Computed values

Formula & Space group & Theory & Remark & net spin moment [μB/atom] \\
\hline
Sr$_{7}$H$_{12}$F$_{2}$ & P$\bar{6}$ & r2SCAN & - & 0.00 \\
WTi$_{5}$Pb$_{18}$O$_{36}$ & Cm & r2SCAN+rVV10 & the magnetic order is undecided & 0.00 \\
K3Gd3O5NH & C2/m & r2SCAN & the magnetic order is undecided & 0.00 \\
Bi$_{2}$ZrLu & P$\bar{3}$m1 & r2SCAN+rVV10 & - & 0.00 \\
Pd$_{6}$MgO$_{8}$ & Fm$\bar{3}$m & r2SCAN & the magnetic order is undecided & 0.09 \\
TiThGaBaN$_{3}$ & Cmcm & r2SCAN & - & 0.00 \\
SnGaSbO$_{6}$ & P4$_{2}$nm & HSE06 & - & 0.00 \\
Cd$_{8}$Te$_{7}$Se & F$\bar{4}$3m & r2SCAN+rVV10 & - & 0.00 \\
Zr$_{3}$Sc$_{5}$N$_{8}$ & R$\bar{3}$m & r2SCAN+rVV10 & - & 0.00 \\
WS2 & P-6m2 & HSE06+D3 & - & 0.00 \\
Ta$_{2}$Cd$_{4}$O$_{9}$ & P$\bar{3}$c1 & r2SCAN & - & 0.00 \\
In$_{5}$NaSe$_{4}$S$_{4}$ & F$\bar{4}$3m & r2SCAN+rVV10 & - & 0.00 \\
Nb$_{15}$O$_{37}$ & Fmmm & r2SCAN & - & 0.00 \\
Ga$_{2}$Ta & Cmcm & r2SCAN & - & 0.00 \\
TiWFe4Al2 & P4/mmm & r2SCANh & - & 0.00 \\
Ag$_{3}$Cu$_{10}$Ni$_{14}$ & P$\bar{3}$m1 & r2SCAN & the magnetic order is undecided & 0.23 \\
Lu$_{3}$TbBr$_{6}$ & C2/m & r2SCAN+rVV10 & 4f moments left out & 0.00 \\
AlMn$_{2}$N$_{3}$ & P3m1 & r2SCAN+rVV10 & - & 0.00 \\
Ga$_{6}$Ag$_{5}$O$_{12}$ & P$\bar{3}$m1 & r2SCAN & - & 0.00 \\
TaN$_{2}$H & R3m & r2SCAN+rVV10 & - & 0.00 \\
CoSn-type TlPt & - & r2SCAN-L & - & 0.00 \\
In$_{2}$NiY & Cmcm & r2SCAN & - & 0.00 \\
TlRu11O44(IO3) & P1 & optB86b-vdW & - & 0.00 \\
AlMnK$_{2}$O$_{4}$ & I$\bar{4}$ & r2SCAN+U & - & 0.00 \\
Ti$_{2}$Tl$_{2}$O$_{7}$ & Fd$\bar{3}$m & r2SCAN+rVV10 & - & 0.00 \\
Hf$_{3}$YCa$_{2}$Sb$_{6}$ & C2/m & r2SCAN & - & 0.00 \\
Ca$_{2}$C$_{3}$N$_{2}$ & C2/m & PBEsol & - & 0.00 \\
MoTa$_{3}$S$_{6}$ & P6$_{3}$22 & r2SCAN+D4 & - & 0.00 \\
Lu5Pd2Cu & I4/mcm & r2SCAN & - & 0.00 \\
Pt$_{20}$La$_{7}$B$_{8}$ & I4/mmm & r2SCAN & - & 0.00 \\
NiRb$_{2}$TeO$_{6}$ & P$\bar{3}$m1 & r2SCAN+U & - & 0.00 \\
GaCuTlO$_{4}$ & P2$_{1}$/m & r2SCAN & the magnetic order is undecided & 0.00 \\